Simulation summary

Crystal & Case & Functional & Remark & Increase in resistance-area product over the clean boundary [fΩ m²] & Specific resistance (resistance × area) [fΩ m²] & Average probability of electron reflection [%] & Ballistic Landauer conductance per unit area [×10¹⁵ S/m²] \\
\hline
silicon-containing Σ = 3 (110) twist boundary in body-centred cubic W & substitutional at W site, 1.17 solute atoms/nm² & PBEsol + Landauer transport & the same calculation in r2SCAN missed its lab check on pure metals' clean boundaries; the functionals differ widely on the added resistance; may not be converged & 0.11 & 1.46 & 56.4 & 0.3862 \\